Calculated properties

InGaZnO4 (amorphous, quench rate = 3 K/ps), O atom (bonded to 1 Ga and 3 Zn at 1.85 to 2.09 Å), quenched, defect-free, sample ID 4 | r²SCAN (remark: such values missed their lab check; a learned potential made the glass) | quadrupole coupling C_Q of ¹⁷O: -3.12 MHz | field-gradient asymmetry η: 0.45